Calculations on the C-H pair (C_i–H_i) in Si (charge 0, C1 symmetry, local vibrational mode: the highest of 7, mainly a stretch of C-H) with HSE06 at r²SCAN's lattice yield a harmonic frequency calculated in the 64-atom host supercell with one k-point of 2976 cm^-1.